Computed values

compound; symmetry; functional; remark; result
NpPu2F8; C2/m; DFT-r2SCAN; -; density of states at the Fermi level with spin-orbit coupling 0.85 per eV per atom
Ba2IrBiN; P4/mmm; r2SCAN+rVV10; -; density of states at the Fermi level with spin-orbit coupling 0.26 per eV per atom
NpPS; Cm; DFT-r2SCAN; -; density of states at the Fermi level with spin-orbit coupling 0.22 per eV per atom
Ti4GeC2Bi; P-6m2; DFT-r2SCAN; -; density of states at the Fermi level with spin-orbit coupling 0.56 per eV per atom
CaAu2BiSb; P21/m; r2SCAN+rVV10; -; density of states at the Fermi level with spin-orbit coupling 0.18 per eV per atom
SnLa6As2Te3; C2/m; r2SCAN+rVV10; -; density of states at the Fermi level with spin-orbit coupling 0.39 per eV per atom
La3AuTe2; C2/m; r2SCAN+rVV10; -; density of states at the Fermi level with spin-orbit coupling 0.88 per eV per atom
Ag6HgF12; R-3; DFT-r2SCAN; -; density of states at the Fermi level with spin-orbit coupling 0.38 per eV per atom
YNiIr; Imma; DFT-r2SCAN; -; "density of states at the Fermi level with spin-orbit coupling 0.77 per eV per atom; atomization energy per atom with SOC 5.69 eV atom⁻¹"
Y2RhPtSi4; Amm2; DFT-r2SCAN; -; "density of states at the Fermi level with spin-orbit coupling 0.32 per eV per atom; atomization energy per atom with SOC 5.66 eV atom⁻¹"
IrRh2RuLa6; R3; DFT-r2SCAN; -; "density of states at the Fermi level with spin-orbit coupling 0.49 per eV per atom; atomization energy per atom with SOC 5.19 eV atom⁻¹"
NdHg; Pm-3m; DFT-r2SCAN; 4f levels left out; density of states at the Fermi level with spin-orbit coupling 1.09 per eV per atom
Co2ZnSn; P4/mmm; DFT-r2SCAN; -; density of states at the Fermi level with spin-orbit coupling 0.26 per eV per atom
NiHfAs2; P4/nmm; DFT-r2SCAN; -; density of states at the Fermi level with spin-orbit coupling 0.35 per eV per atom
Y2CBi; R-3m; DFT-r2SCAN; -; density of states at the Fermi level with spin-orbit coupling 0.30 per eV per atom
ZnCo2Hf; P4/mmm; DFT-r2SCAN; -; "density of states at the Fermi level with spin-orbit coupling 0.10 per eV per atom; atomization energy per atom with SOC 4.37 eV atom⁻¹"
Au4Pt; Cmmm; DFT-r2SCAN; -; density of states at the Fermi level with spin-orbit coupling 0.37 per eV per atom
WTaHf; Imma; DFT-r2SCAN; -; "density of states at the Fermi level with spin-orbit coupling 1.10 per eV per atom; atomization energy per atom with SOC 7.11 eV atom⁻¹"
Al2Pt2PdLa; P-3m1; DFT-r2SCAN; -; density of states at the Fermi level with spin-orbit coupling 0.42 per eV per atom
PtLa2CaBa; P4/mmm; DFT-r2SCAN; -; density of states at the Fermi level with spin-orbit coupling 0.90 per eV per atom
AgPtPd; P3m1; DFT-r2SCAN; -; density of states at the Fermi level with spin-orbit coupling 0.96 per eV per atom
PtRuHfMg; F-43m; DFT-r2SCAN; -; "density of states at the Fermi level with spin-orbit coupling 0.07 per eV per atom; atomization energy per atom with SOC 5.56 eV atom⁻¹"
Au3PtCa4; Pmm2; DFT-r2SCAN; -; density of states at the Fermi level with spin-orbit coupling 0.44 per eV per atom
Sn2V6YGe4; P6/mmm; DFT-r2SCAN; -; density of states at the Fermi level with spin-orbit coupling 0.27 per eV per atom